Relaxed structures from a DFT study of the gas-phase protolysis Sc(Me-amd)Cp2 + HI → Sc(Me-amd)CpI + CpH; Me-amd: N,N'-dimethylacetamidinate

They can include metastable forms and fragments. Learned potentials proposed many of the starting structures.

A free molecule (9 C, 14 H, 1 I, 2 N and 1 Sc atoms, singlet), relaxed in ωB97X-D3(BJ):
27
pbc="F F F"
Sc -0.989 0.104 0.33
C 0.52 -2.451 -1.276
H 1.56 -2.825 -1.267
H 0.16 -2.457 -2.32
H -0.09 -3.171 -0.712
N 0.403 -1.15 -0.654
C 0.989 -0.071 -1.173
C 1.857 -0.138 -2.4
H 2.476 -1.045 -2.395
H 1.207 -0.18 -3.289
H 2.507 0.741 -2.49
N 0.674 1.068 -0.557
C 1.11 2.358 -1.049
H 2.209 2.466 -1.022
H 0.765 2.559 -2.078
H 0.691 3.143 -0.403
C -0.119 -0.065 2.6
H 0.958 -0.179 2.725
C -1.057 -1.117 2.445
H -0.825 -2.183 2.439
C -2.339 -0.539 2.267
H -3.272 -1.077 2.096
C -2.195 0.871 2.317
H -2.998 1.598 2.189
C -0.824 1.164 2.526
H -0.382 2.159 2.597
I -2.995 0.415 -1.447

The products' complex (14 C, 20 H, 1 I, 2 N and 1 Sc atoms, singlet), relaxed in ωB97X-D3(BJ):
38
pbc="F F F"
Sc -0.416 -0.023 0.513
C 0.061 0.361 -2.872
H -0.279 1.115 -3.605
H -0.122 -0.639 -3.307
H 1.148 0.479 -2.775
N -0.569 0.537 -1.579
C -1.895 0.407 -1.474
C -2.774 0.085 -2.653
H -2.47 0.649 -3.544
H -3.83 0.29 -2.442
H -2.67 -0.989 -2.88
N -2.341 0.493 -0.231
C -3.714 0.196 0.118
H -3.842 0.334 1.2
H -4.428 0.871 -0.386
H -3.988 -0.848 -0.114
C 2.602 0.157 -0.474
H 2.241 1.031 -1.022
C 2.148 -1.114 -0.602
H 1.383 -1.478 -1.288
C 2.932 -2.009 0.318
H 3.438 -2.819 -0.237
C 3.907 -1.067 0.969
H 4.65 -1.371 1.709
C 3.702 0.184 0.507
H 4.25 1.082 0.801
C 0.962 0.278 2.51
H 1.871 -0.315 2.611
C -0.325 -0.076 2.983
H -0.586 -1.004 3.489
C -1.22 0.958 2.625
H -2.293 0.971 2.819
C -0.487 1.963 1.945
H -0.9 2.878 1.52
C 0.863 1.547 1.878
H 1.681 2.1 1.418
I -0.965 -2.705 0.505
H 2.271 -2.51 1.05
